Simulation summary

r²SCAN gives ordered PdPtNi₂Si₁.₅Ge₀.₅ (No. 6) a heat of formation of -0.6 eV atom⁻¹. LDA predicts that tin monotelluride (SnTe) (No. 62) (remark: doubtful: it includes the strain energy of another functional's geometry) has a heat of formation of -0.2 eV atom⁻¹. In experiments on SnTe (cubic, Fm-3m), the formation enthalpy is -61.1 kJ/mol. HSE06 gives Ba₂AgPd₃Zn₄ (No. 21) a heat of formation of -0.5 eV atom⁻¹. GAM gives BeCu₃S₄ (No. 215) a heat of formation of -0.1 eV atom⁻¹. PBEsol gives MoCuAl₂ (No. 123) a heat of formation of -0.2 eV atom⁻¹. r²SCAN predicts that CuNiAl3 (Cmcm) has a heat of formation of -0.3 eV atom⁻¹. PBEsol predicts that Ag₂Cu₃ (No. 123) has a heat of formation of 0.1 eV atom⁻¹. LDA gives ordered In₀.₂₅Ga₀.₃₇₅Al₀.₃₇₅N (No. 160) (remark: doubtful: it includes the strain energy of another functional's geometry) a heat of formation of -0.7 eV atom⁻¹. PBEsol+D3 predicts that ordered Al₀.₁₂₅In₀.₁₂₅Ga₀.₇₅Te₀.₇₅Se₀.₂₅ (No. 8) (remark: doubtful: it includes the strain energy of another functional's geometry) has a heat of formation of -0.4 eV atom⁻¹. r²SCAN gives Nb₅VIrAu (No. 25) a heat of formation of -0.3 eV atom⁻¹. r2SCAN-L gives Sn2BiSbS5 (Cm) (remark: doubtful: it includes the strain energy of another functional's geometry) a heat of formation of -0.4 eV atom⁻¹. rev-vdW-DF2 gives ordered InGaTe₂.₅S₀.₅ (No. 8) a heat of formation of -0.3 eV atom⁻¹. LDA gives CdSn₃Se₄ (No. 166) (remark: doubtful: it includes the strain energy of another functional's geometry) a heat of formation of -0.4 eV atom⁻¹. PET-OMAD-S (machine-learned potential) gives Al₂AsBi (No. 122) a heat of formation of -0.1 eV atom⁻¹. r²SCAN gives Y₃Cu₄Ga₄ (No. 71) a heat of formation of -0.5 eV atom⁻¹. LDA gives ordered LaRuSn₀.₂₅Ge₀.₂₅Si₀.₅ (No. 107) (remark: doubtful: it includes the strain energy of another functional's geometry) a heat of formation of -0.7 eV atom⁻¹.